First-principles data

1. H-covered Ru(0001) (θ = 1 ML, fcc sites), surface Ru atom (bonded to H and 12 Ru; 2.1 Å below the adsorbate-free surface's top heavy atom; one of 3 alike) beside intact adsorbed SiH2(NHtBu)2, adsorbed at an areal density of 0.63/nm²: RPBE ΔSCF on r2SCAN+rVV10 geometries (remark: its lab check passed, but had no case like this; at best metastable, as a reacted form is lower) core-level Ru 3d5/2 binding energy (from the Fermi level, calibrated to one measured line) 280.03 eV, core-level Ru 3d5/2 binding-energy shift (relative to the substrate's own line) 0.03 eV